{"compound": "Si(100)-(2×1), with one H on each dimer atom, carrying the product of Si-H* + Ru(tmm)(CO)3 → Si-Ru(CO)3(tmm·H)*", "system": "H2 adsorbed, 1.18 nm² cell", "method": "transition-state theory on HSE06-D3(BJ)//r2SCAN+rVV10", "remark": "not checked against measurements; the precursor's own reaction is doubtful", "log10[k_des,mol (s⁻¹)] at 150 °C": 12.3, "log10[k_des,mol (s⁻¹)] at 250 °C": 12.2, "log10[k_des,mol (s⁻¹)] at 350 °C": 12.1, "log10[k_des,mol (s⁻¹)] at 450 °C": 12.0}
{"compound": "hydroxylated h-La2O3(0001) with 10.0 OH nm⁻²", "system": "HfCl4 adsorbed on a full inhibitor layer of butanethiol (bound by BuSH + OH* → C4H9S* + H2O; 5.8 per nm²), 1.20 nm² cell", "method": "transition-state theory on HSE06-D3(BJ)//r2SCAN+rVV10", "remark": "not checked against measurements; the slab has a lower form; the surface has many forms, and lower ones may exist; with estimated vibrations", "log10[k_des,mol (s⁻¹)] at 150 °C": 12.8}
{"compound": "0.50 ML O/Mo(110) in the (2×1) phase (3-fold hollow sites)", "system": "tetrakis(dimethylamido)hafnium adsorbed on a full inhibitor layer of butanethiol (bound by BuSH → C4H9S* + ½ H2; 5.0 per nm²), less one molecule per cell,, 1.82 nm² cell", "method": "transition-state theory on r2SCAN+rVV10", "remark": "not checked against measurements; the reference layer relaxed to a lower form; with estimated vibrations", "log10[k_des,mol (s⁻¹)] at 150 °C": 11.8}
{"compound": "a-MoO3:OH (4.1 nm⁻², Mo native-oxide model) after MoF6 chemisorption, O-H* + MoF6 → O-MoF5* + HF", "system": "H2 adsorbed, 1.46 nm² cell", "method": "transition-state theory on rev-vdW-DF2//r2SCAN+rVV10", "remark": "not checked against measurements; one patch of a glass that a learned potential made; the precursor's own reaction is doubtful", "log10[k_des,mol (s⁻¹)] at 150 °C": 12.6, "log10[k_des,mol (s⁻¹)] at 250 °C": 12.6, "log10[k_des,mol (s⁻¹)] at 350 °C": 12.6, "log10[k_des,mol (s⁻¹)] at 450 °C": 12.5}
{"compound": "clean Cu(111) surface", "system": "(1-ethyl-1,4-cyclohexadiene)(ethylbenzene)ruthenium adsorbed on a full inhibitor layer of aniline (bound by aniline → C6H6N* + ½ H2; 5.4 per nm²), less one molecule per cell,, 1.48 nm² cell", "method": "transition-state theory on r2SCAN+rVV10", "remark": "not checked against measurements; with estimated vibrations", "log10[k_des,mol (s⁻¹)] at 150 °C": 12.0}
{"compound": "clean Ru(0001) surface", "system": "HfCl4 adsorbed on a full inhibitor layer of butyltrihydroxysilane (bound by Si(nBu)(OH)3 → SiC4H11O3* + ½ H2; 5.1 per nm²), less one molecule per cell,, 1.57 nm² cell", "method": "transition-state theory on r2SCAN+rVV10", "remark": "not checked against measurements; it binds more strongly between the inhibitors; the reference layer relaxed to a lower form; with estimated vibrations", "log10[k_des,mol (s⁻¹)] at 150 °C": 12.2}
{"compound": "bare W(110)", "system": "(diisopropylamino)silane adsorbed on a full inhibitor layer of butanethiol (bound by BuSH → C4H9S* + ½ H2; 6.1 per nm²), 1.48 nm² cell", "method": "transition-state theory on optB88-vdW//r2SCAN+rVV10", "remark": "not checked against measurements; with estimated vibrations", "log10[k_des,mol (s⁻¹)] at 150 °C": 12.7}
{"compound": "amorphous WO3 with 4.1 OH per nm² (a model of tungsten's native oxide), carrying the product of O-H* + Ru(cymene)(chd) → O-Ru(chd)(cymene·H)*", "system": "H2 adsorbed, 1.46 nm² cell", "method": "transition-state theory on ωB97M-V//r2SCAN+rVV10", "remark": "not checked against measurements; one patch of a glass that a learned potential made", "log10[k_des,mol (s⁻¹)] at 150 °C": 12.3, "log10[k_des,mol (s⁻¹)] at 250 °C": 12.3, "log10[k_des,mol (s⁻¹)] at 350 °C": 12.2, "log10[k_des,mol (s⁻¹)] at 450 °C": 12.2}
{"compound": "bare Ir(111)", "system": "tricarbonyl(trimethylenemethane)ruthenium adsorbed on a full inhibitor layer of (dimethylamino)trimethylsilane (bound by SiMe3(NMe2) → SiC5H14N* + ½ H2; 1.9 per nm²), 1.59 nm² cell", "method": "transition-state theory on rev-vdW-DF2//r2SCAN+rVV10", "remark": "not checked against measurements; it binds more strongly between the inhibitors; rates may be too high at low temperature; with estimated vibrations", "log10[k_des,mol (s⁻¹)] at 150 °C": 12.6}
{"compound": "TiN (100), bare", "system": "diethylzinc adsorbed on a full inhibitor layer of butanethiol (bound by BuSH → C4H9S* + ½ H2; 5.6 per nm²), 1.78 nm² cell", "method": "transition-state theory on optB88-vdW//r2SCAN+rVV10", "remark": "not checked against measurements; its electronic state is in doubt; the reference layer relaxed to a lower form; with estimated vibrations", "log10[k_des,mol (s⁻¹)] at 150 °C": 12.6}
{"compound": "amorphous HfO2 with 6.7 OH/nm²", "system": "tetrakis(dimethylamido)hafnium adsorbed on a full inhibitor layer of butyltrihydroxysilane (bound by Si(nBu)(OH)3 + OH* → SiC4H11O3* + H2O; 4.2 per nm²), 1.19 nm² cell", "method": "transition-state theory on HSE06-D3(BJ)//r2SCAN+rVV10", "remark": "not checked against measurements; one patch of a glass that a learned potential made; the reference layer relaxed to a lower form; with estimated vibrations", "log10[k_des,mol (s⁻¹)] at 150 °C": 11.6}
{"compound": "clean Pt(111) surface", "system": "HfCl4 adsorbed on a full inhibitor layer of aniline (bound by aniline → aniline*; 1.8 per nm²), 1.67 nm² cell", "method": "transition-state theory on rev-vdW-DF2//r2SCAN+rVV10", "remark": "not checked against measurements; it binds more strongly between the inhibitors; rates may be too high at low temperature; with estimated vibrations", "log10[k_des,mol (s⁻¹)] at 150 °C": 4.6, "log10[k_des,mol (s⁻¹)] at 250 °C": 7.0, "log10[k_des,mol (s⁻¹)] at 350 °C": 8.6}
{"compound": "adsorbate-free (010) face of NiSi (Miller indices referred to the Pnma cell with b shortest)", "system": "bis(ethylcyclopentadienyl)ruthenium adsorbed on a full inhibitor layer of butanethiol (bound by BuSH → C4H9S* + H*; 4.4 per nm²), less one molecule per cell,, 1.13 nm² cell", "method": "transition-state theory on optB88-vdW//r2SCAN+rVV10", "remark": "not checked against measurements; a better pose may have been missed; the reference layer relaxed to a lower form; the slab has a lower form; with estimated vibrations", "log10[k_des,mol (s⁻¹)] at 150 °C": 9.4, "log10[k_des,mol (s⁻¹)] at 250 °C": 11.1, "log10[k_des,mol (s⁻¹)] at 350 °C": 12.3}
{"compound": "Cl/NH-terminated β-Si3N4(0001) (6.0 Cl nm⁻², 6.0 NH nm⁻²)", "system": "tetrakis(ethylmethylamido)hafnium adsorbed, 1.50 nm² cell", "method": "transition-state theory on r2SCAN+rVV10", "remark": "not checked against measurements", "log10[k_des,mol (s⁻¹)] at 150 °C": 12.0}
{"compound": "4H-SiC(0001):H (one Si–H bond per topmost Si)", "system": "RuO4 adsorbed, 0.98 nm² cell", "method": "transition-state theory on HSE06-D3(BJ)//r2SCAN+rVV10", "remark": "not checked against measurements; on the hexagonally stacked one of this polytype's two terraces", "log10[k_des,mol (s⁻¹)] at 150 °C": 11.4, "log10[k_des,mol (s⁻¹)] at 250 °C": 12.1, "log10[k_des,mol (s⁻¹)] at 350 °C": 12.5, "log10[k_des,mol (s⁻¹)] at 450 °C": 12.8}
{"compound": "amorphous TiO2 with 4.1 OH per nm²", "system": "HfCl4 adsorbed on a full inhibitor layer of trimethoxy(propyl)silane (bound by Si(nPr)(OMe)3 + H* → SiC5H13O2* + CH4O; 2.0 per nm²), 1.46 nm² cell", "method": "transition-state theory on optB88-vdW//r2SCAN+rVV10", "remark": "not checked against measurements; it binds more strongly between the inhibitors; one patch of a glass that a learned potential made; with estimated vibrations", "log10[k_des,mol (s⁻¹)] at 150 °C": 0.5, "log10[k_des,mol (s⁻¹)] at 250 °C": 3.8, "log10[k_des,mol (s⁻¹)] at 350 °C": 6.1}
{"compound": "amorphous SiO2 with 4.1 OH/nm²", "system": "(tert-butylimido)tris(dimethylamido)tantalum adsorbed on a full inhibitor layer of (dimethylamino)trimethylsilane (bound by SiMe3(NMe2) + H* → SiC3H9* + C2H7N; 2.8 per nm²), 1.45 nm² cell", "method": "transition-state theory on optB88-vdW//r2SCAN+rVV10", "remark": "not checked against measurements; one patch of a glass that a learned potential made; the slab has a lower form; with estimated vibrations", "log10[k_des,mol (s⁻¹)] at 150 °C": 10.0, "log10[k_des,mol (s⁻¹)] at 250 °C": 11.9, "log10[k_des,mol (s⁻¹)] at 350 °C": 13.1}
{"compound": "(0001) surface of wurtzite CoO bearing 5.7 bridging OH groups per square nanometre, representing cobalt native oxide", "system": "MoO2Cl2 adsorbed on a full inhibitor layer of butanethiol (bound by BuSH + OH* → C4H9S* + H2O; 5.7 per nm²), less one molecule per cell,, 1.40 nm² cell", "method": "transition-state theory on optB88-vdW//r2SCAN+rVV10", "remark": "not checked against measurements; it binds more strongly between the inhibitors; rates may be too high at low temperature; this method nearly closes the oxide's gap; with estimated vibrations", "log10[k_des,mol (s⁻¹)] at 250 °C": 11.3, "log10[k_des,mol (s⁻¹)] at 400 °C": 12.5, "log10[k_des,mol (s⁻¹)] at 550 °C": 13.2}
{"compound": "hydroxyl-covered wurtzite ZnO(0001) (bridging OH coverage 5.6 nm⁻²)", "system": "tetrakis(dimethylamido)hafnium adsorbed on a full inhibitor layer of aniline (bound by aniline + OH* → C6H6N* + H2O; 4.9 per nm²), 1.44 nm² cell", "method": "transition-state theory on HSE06-D3(BJ)//r2SCAN+rVV10", "remark": "not checked against measurements; the polar slab has an unscreened field; with estimated vibrations", "log10[k_des,mol (s⁻¹)] at 150 °C": 12.0}
{"compound": "Cu2O(100) with 5.6 bridging OH per nm² (a model of copper's native oxide)", "system": "bis(ethylcyclopentadienyl)ruthenium adsorbed on a full inhibitor layer of 3-hexyne (bound by hexyne + H* → C6H11*; 2.8 per nm²), 1.43 nm² cell", "method": "transition-state theory on rev-vdW-DF2//r2SCAN+rVV10", "remark": "not checked against measurements; with estimated vibrations", "log10[k_des,mol (s⁻¹)] at 150 °C": 12.0}
{"compound": "hydroxylated (-111) surface of monoclinic ZrO2, with 4.5 bridging OH groups per nm²", "system": "HfCl4 adsorbed on a full inhibitor layer of acetylacetone (enol) (bound by Hacac + OH* → C5H7O2* + H2O; 3.0 per nm²), less one molecule per cell,, 1.33 nm² cell", "method": "transition-state theory on rev-vdW-DF2//r2SCAN+rVV10", "remark": "not checked against measurements; the reference layer relaxed to a lower form; with estimated vibrations", "log10[k_des,mol (s⁻¹)] at 150 °C": -0.2, "log10[k_des,mol (s⁻¹)] at 250 °C": 3.5, "log10[k_des,mol (s⁻¹)] at 350 °C": 6.0}
{"compound": "amorphous Al2O3 with 7.2 OH/nm²", "system": "trimethylindium adsorbed on a full inhibitor layer of aniline (bound by aniline + OH* → C6H6N* + H2O; 4.5 per nm²), 1.11 nm² cell", "method": "transition-state theory on rev-vdW-DF2//r2SCAN+rVV10", "remark": "not checked against measurements; one patch of a glass that a learned potential made; the slab has a lower form; with estimated vibrations", "log10[k_des,mol (s⁻¹)] at 150 °C": 12.9}
{"compound": "amorphous Ta2O5 with 4.7 OH per nm²", "system": "MoCl5 adsorbed on a full inhibitor layer of butanethiol (bound by BuSH + OH* → C4H9S* + H2O; 3.1 per nm²), 1.27 nm² cell", "method": "transition-state theory on HSE06-D3(BJ)//r2SCAN+rVV10", "remark": "not checked against measurements; one patch of a glass that a learned potential made; other bonds change too; the slab has a lower form; with estimated vibrations", "log10[k_des,mol (s⁻¹)] at 550 °C": 9.0}
{"compound": "amorphous Si2N2O surface terminated with 1.7 NH2, 3.4 OH and 3.4 NH groups per nm²", "system": "tetrakis(dimethylamido)hafnium adsorbed on a full inhibitor layer of (dimethylamino)trimethylsilane (bound by SiMe3(NMe2) + H* → SiC3H9* + C2H7N; 2.5 per nm²), 1.18 nm² cell", "method": "transition-state theory on HSE06-D3(BJ)//r2SCAN+rVV10", "remark": "not checked against measurements; one patch of a glass that a learned potential made; the slab has a lower form; with estimated vibrations", "log10[k_des,mol (s⁻¹)] at 150 °C": 12.0}